Computed values

r2SCAN meta-GGA run on orthorhombic Ru5Si (Cmmm) (remark: without LO-TO splitting) finished: highest Γ-point phonon frequency = 268 cm^-1
PBEsol+DMFT run on triclinic CoHgC4N4Se3S (P1) finished: largest screened d-shell local moment in the paramagnetic phase = 2.744 Bohr magnetons, maximum equal-time d-shell moment = 2.807 Bohr magnetons
DFT-LDA run on RbIrS2 (R3m) finished: calculated band gap = 1.1 eV
HSE06 hybrid DFT run on tetragonal AgMg2GaSe4 (I-42m) finished: calculated minimum direct band gap = 2.512 eV
MN15-L run on trigonal TaMo2SiC4 (P3m1) finished: N(E) within ~0.2 eV of E_F = 0.239 states/eV per atom
PET-OMat-S (machine-learned potential) run on tetragonal TaMo2 (P4/mmm) finished: lowest zone-center optical phonon frequency (negative if imaginary) = 77.42 cm^-1
RPA@r2SCAN run on tetragonal CsKHgSe2 (I-4m2) finished: formation energy = -0.8 eV atom⁻¹
PET-OMat-S (machine-learned potential) run on rhombohedral MnHfBr6 (R-3), on the lattice of MnPtBr6 finished: highest Gamma-point phonon wavenumber of the calculated cell = 222.6 cm^-1
HSE06 hybrid DFT run on tetragonal La2PtCuN (P4/mmm) finished: lowest zone-center optical phonon frequency (negative if imaginary) = 43.37 cm^-1
MACE-MPA-0 (machine-learned potential) run on monoclinic B4N2AsP (Pm) finished: V/N = 9 Å3/atom
r2SCAN meta-GGA run on Mg3ZnSTe3 (Pmm2) finished: V/N = 29 Å3/atom
SevenNet-0 (machine-learned potential) run on tetragonal LaCdAsO (P4/nmm) finished: lowest zone-center optical phonon frequency (negative if imaginary) = 34.89 cm^-1
GGA-PBEsol run on trigonal Y3GaAl2N6 (P3m1) finished: V/N = 14 Å3/atom
r2SCAN meta-GGA run on Pb3SnS4 (R-3m), at 4 GPa finished: V/N = 25 Å3/atom
HSE06 hybrid DFT run on Ta2NbCN2 (Ama2) finished: calculated band gap = 0.0 eV
r2SCAN meta-GGA run on A15 Nb3Au, -0.5% biaxial strain in the (110) plane (remark: without LO-TO splitting) finished: highest Γ-point phonon frequency = 220 cm^-1